When an unsupported (001) nanosheet comprising 6 cationic layers of orthorhombic Pca21-ZrO2 (polar axis c, 1 by 2 cell, positive face plus 2 OH⁻, negative face plus 2 H⁺, Nb for Zr (1) and N for O (1) per 53 Å² cell, middle-layer dopants) is calculated with r2SCAN+rVV10 (remark: not checked against measurements), the d_min(Nb–N) is 1.94 Å and the mean Δ(bond vector) far from dopants is 0.02 Å.